Simulation summary

| Formula | Space group | System | Functional | Result |
|---|---|---|---|---|
| CoNi5 | P4/mmm, #123 | under uniaxial strain of -0.8% in the [110] direction | r²SCAN+rVV10 | density of states within about 0.2 eV of the Fermi energy 1.060 states/eV per atom; electron spin polarization in an energy window around EF -75.69 %; max. atomic spin moment ms 1.985 μ_B |
| cubic Laves phase HfCr2 | - | - | DFT (LDA) | density of states within about 0.2 eV of the Fermi energy 0.572 states/eV per atom |
| Pt2AgCu5 | P4/mmm, #123 | - | LDA (VWN) | density of states within about 0.2 eV of the Fermi energy 0.411 states/eV per atom |
| Rh2PtCu2Al3 | Cmm2, #35 | - | DFT-r2SCAN | density of states within about 0.2 eV of the Fermi energy 0.341 states/eV per atom |
| Ga2PSb | C2/m, #12 | - | DFT-PBEsol | density of states within about 0.2 eV of the Fermi energy 0.424 states/eV per atom; avg. Fermi velocity vF 9.140 10⁵ m/s; Hill shear modulus 23.42 GPa; Young's modulus (Voigt–Reuss–Hill average) 63.68 GPa; Hill-averaged Poisson ratio 0.359; polycrystalline longitudinal sound velocity 4.163 km s⁻¹ |
| BaScPt2Zn | I-4m2, #119 | - | HISS | density of states within about 0.2 eV of the Fermi energy 0.463 states/eV per atom |
| LiO8 | C2, #5 | ε_biax = -1.6% in the (001) plane | MS2 | density of states within about 0.2 eV of the Fermi energy 0.262 states/eV per atom |
| CrSi2-type tantalum digermanide | - | shear strain of +2.25% between the [0001] and [1-100] directions | DFT-HSE06 | density of states within about 0.2 eV of the Fermi energy 0.307 states/eV per atom; strain-induced change in total energy 2.899 meV/atom; shear component of the stress tensor 2.588 GPa |